Q: What does transition-state theory on RPBE//r2SCAN+rVV10 give for the reaction O-SiCl3* + NH3 → O-SiCl2(NH2)* + HCl (co-reactant's ligand exchange; following O-H* + SiCl4 → O-SiCl3* + HCl; the grafted Si is bonded to one O of the surface) on α-cristobalite SiO2(101) with 4.9 single silanols per nm² (1.63 nm² cell) (remark: r2SCAN+rVV10 missed its lab check on barriers; the products lie above the transition state)?
A: The log10 of the reaction rate per free site in s⁻¹ from the gas at 1 Torr and 100 °C is -2.4, the log10 of the reaction rate per free site in s⁻¹ from the gas at 1 Torr and 200 °C is -1.2, the log10 of the reaction rate per free site in s⁻¹ from the gas at 1 Torr and 300 °C is -0.5, the log10 of the reaction rate per free site in s⁻¹ from the gas at 1 Torr and 400 °C is 0.1, the base-10 logarithm of the rate constant (s⁻¹) at 100 °C, with the adsorbed state as the initial state is 4.0 and the base-10 logarithm of the rate constant (s⁻¹) at 200 °C, with the adsorbed state as the initial state is 5.9.

Q: What does transition-state theory on RPBE//r2SCAN+rVV10 give for the etch step (*Si)2SiCl2 + HCl(g) → (*Si)SiCl3 + *SiH (HCl breaking the Si-Si back bond; once the site has reacted with 1 HCl) on Si(111), with one Cl on each top Si atom (1.15 nm² cell) (remark: r2SCAN+rVV10 missed its lab check on barriers; includes the strain of a crowded layer)?
A: The log10 of the reaction rate per free site (s⁻¹) from the gas at 1 Torr and 25 °C is -49.0, the log10 of the reaction rate per free site (s⁻¹) from the gas at 1 Torr and 250 °C is -26.7 and the log10 of the reaction rate per free site (s⁻¹) from the gas at 1 Torr and 600 °C is -14.7.

Task: estimate the transition-state theory on RPBE//r2SCAN+rVV10 result for the reaction H2O(g) → OH* + H* (dissociative adsorption) at the two atoms of one dimer (bare Ge and bare Ge) on clean Ge(001)-2×1 (2.56 nm² cell) (remark: r2SCAN+rVV10 missed its lab check on barriers).
Answer: log10 of the reaction rate per free site in s⁻¹ from the gas at 1 Torr and 300 °C -3.7, log10 of the reaction rate per free site in s⁻¹ from the gas at 1 Torr and 400 °C -2.8 and log10 of the reaction rate per free site in s⁻¹ from the gas at 1 Torr and 500 °C -2.1

Q: What does transition-state theory on r2SCAN+rVV10 give for the etch step (*Ge)2(*GeH)SiH + Cl2(g) → (*Ge)2SiHCl + *GeHCl (Cl2 breaking the Si-Ge dimer bond) on Si0.5Ge0.5(100)-(2×1) surface, each dimer atom capped by one H (four-coordinate silicon site, initial bond distances 1.49 Å to hydrogen and 2.38, 2.39 and 2.44 Å to germanium, 1.22 nm² cell) (remark: this method missed its lab check on barriers; a lower path may exist; one random arrangement of the alloy)?
A: The log10 of the reaction rate per free site (s⁻¹) from the gas at 1 Torr and 25 °C is 1.4, the log10 of the reaction rate per free site (s⁻¹) from the gas at 1 Torr and 250 °C is 2.1, the log10 of the reaction rate per free site (s⁻¹) from the gas at 1 Torr and 600 °C is 2.6, the base-10 logarithm of the forward rate constant in s⁻¹ at 25 °C, with the adsorbed state as the initial state is 7.5, the base-10 logarithm of the forward rate constant in s⁻¹ at 250 °C, with the adsorbed state as the initial state is 9.6 and the base-10 logarithm of the forward rate constant in s⁻¹ at 600 °C, with the adsorbed state as the initial state is 10.7.

Task: estimate the transition-state theory on rev-vdW-DF2//r2SCAN+rVV10 result for the etch step (*N)Si(OH)3 + HF(g) → *NH + SiF(OH)3(g) (HF breaking the last Si-N back bond; once the site has reacted with 2 H2O) on β-Si3N4(0001) with 6.0 NH2 and 6.0 NH per nm² (1.50 nm² cell) (remark: r2SCAN+rVV10 missed its lab check on barriers; a higher saddle may lie on the way; a lower path may exist).
Answer: log10 of the reaction rate per free site (s⁻¹) from the gas at 1 Torr and 250 °C -2.3, log10 of the reaction rate per free site (s⁻¹) from the gas at 1 Torr and 600 °C -0.4, base-10 logarithm of the forward rate constant in s⁻¹ at 25 °C, with the adsorbed state as the initial state -10.9, base-10 logarithm of the forward rate constant in s⁻¹ at 250 °C, with the adsorbed state as the initial state -0.6 and base-10 logarithm of the forward rate constant in s⁻¹ at 600 °C, with the adsorbed state as the initial state 4.8

Task: estimate the transition-state theory on r2SCAN+rVV10 result for the reaction H(g) + Cl* → HCl(g) (abstraction by a radical) at a surface Si atom on Cl-terminated Si(001)-(2×1) with a subsurface P neighbour (one atom, just below the reaction site) (lateral cell area of 2.36 nm²) (remark: this method missed its lab check on barriers).
Answer: log10 of the reaction rate per free site in s⁻¹ from the gas at 1 Torr and 400 °C 4.5, log10 of the reaction rate per free site in s⁻¹ from the gas at 1 Torr and 600 °C 4.9, log10 of the reaction rate per free site in s⁻¹ from the gas at 1 Torr and 800 °C 5.1 and log10 of the reaction rate per free site in s⁻¹ from the gas at 1 Torr and 1000 °C 5.3

Task: estimate the transition-state theory on rev-vdW-DF2//r2SCAN+rVV10 result for the ligand transfer F* + GeCl4 → Cl* + GeFCl3, which hands Cl to a top Hf atom (originally bonded to 5 F and 3 O) on F-covered monoclinic HfO2(-111), 18.3 F atoms/nm² (A = 1.31 nm² per surface cell) (remark: r2SCAN+rVV10 missed its lab check on barriers; the products lie above the transition state; the starting site has a lower form; the surface is metastable, as it has a lower form).
Answer: log10 of the reaction rate per free site (s⁻¹) from the gas at 1 Torr and 150 °C -9.5, log10 of the reaction rate per free site (s⁻¹) from the gas at 1 Torr and 250 °C -7.6, log10 of the reaction rate per free site (s⁻¹) from the gas at 1 Torr and 350 °C -6.3, base-10 logarithm of the forward rate constant in s⁻¹ at 150 °C, with the adsorbed state as the initial state -2.0, base-10 logarithm of the forward rate constant in s⁻¹ at 250 °C, with the adsorbed state as the initial state 0.5 and base-10 logarithm of the forward rate constant in s⁻¹ at 350 °C, with the adsorbed state as the initial state 2.2

Q: What does transition-state theory on HSE06-D3(BJ)//r2SCAN+rVV10 with a ωB97M-V cluster correction give for the etch step (*Si)3CH + H2O(g) → (*Si)3C(OH) + H2(g) (H2O replacing H) on 4H-SiC(000-1), with one H on each top C atom (0.98 nm² cell) (remark: r2SCAN+rVV10 missed its lab check on barriers; a lower path may exist; on the hexagonally stacked one of this polytype's two terraces)?
A: The log10 of the reaction rate per free site in s⁻¹ from the gas phase at 1 Torr and 25 °C is -74.2, the log10 of the reaction rate per free site in s⁻¹ from the gas phase at 1 Torr and 250 °C is -41.1, the log10 of the reaction rate per free site in s⁻¹ from the gas phase at 1 Torr and 600 °C is -23.3 and the log10 of the forward rate constant (s⁻¹) at 25 °C, starting from the adsorbed reactant is -68.1.

Q: What does transition-state theory on ωB97M-V//r2SCAN+rVV10 give for the etch step *In + *PH2 + HCl(g) → *In-Cl + PH3(g) (HCl turning PH2 into PH3; once the site has reacted with 2 HCl) on InP (110) surface, no adsorbates (A = 1.47 nm² per surface cell) (remark: not checked against measurements; a higher saddle may lie on the way; the barrier may be largely the molecule's release from another site; the reference surface relaxed to a lower form)?
A: The log10 of the reaction rate per free site (s⁻¹) from the gas at 1 Torr and 25 °C is -0.3, the log10 of the reaction rate per free site (s⁻¹) from the gas at 1 Torr and 250 °C is 0.6, the log10 of the reaction rate per free site (s⁻¹) from the gas at 1 Torr and 600 °C is 1.3, the base-10 logarithm of the forward rate constant in s⁻¹ at 25 °C, with the adsorbed state as the initial state is 2.1, the base-10 logarithm of the forward rate constant in s⁻¹ at 250 °C, with the adsorbed state as the initial state is 6.9 and the base-10 logarithm of the forward rate constant in s⁻¹ at 600 °C, with the adsorbed state as the initial state is 9.4.